Simulation summary

We ran DFT-PBEsol on Ca2 Pt1 Sn1 [P4/mmm, no. 123] (remark: doubtful) and found that its density of states within about 0.2 eV of the Fermi level is 0.336 states/eV per atom and its mean Fermi velocity is 8.311 10⁵ m/s.
When Cu2TlGaSe4 [I-42m] is calculated with HSEsol, the volume is 22.9 Å³/atom.